We ran HSE06 on Al on Si's site next to interstitial Ni in diamond cubic Si in Fd-3m (charge 0, spin 1/2, about Cs symmetry, nucleus: Si with 1 Ni at 2.31 Å, 3 Si at 2.34 to 2.37 Å and 1 Al at 2.56 Å, 2.31 Å from the atom with the most spin, mean of 2 alike) (remark: the isotropic part lacks core polarization) and found that its isotropic hyperfine interaction with the ²⁹Si nucleus is -5.01 MHz and its axial spin-dipolar term b of the ²⁹Si A-tensor (A∥ = a$_{iso}$ + 2b) is -11.0 MHz.